Calculated properties

As1 Ca4 I2 P1 (C2/m) was studied in PET-MAD-S 1.6 (machine-learned potential) (remark: without LO-TO splitting), where its top optical phonon equals 259 cm⁻¹.